Computed values

* ordered Ge₁.₅Si₁.₅N₄ (space group Pm): PBE+D3 mean electron mass 0.43 electron masses
* TiSiC₂ (space group P3m1), biaxial ε∥ = -1.2%, (0001) plane: DFT-LDA (remark: doubtful) mean electron mass 0.31 electron masses
* YIn2GaO6 (space group R3): DFT (PBE) mean electron mass 0.26 electron masses
* YScAlN3 (space group Imm2), +1.2% biaxial strain in the (001) plane: r2SCAN meta-GGA (remark: doubtful) mean electron mass 0.34 electron masses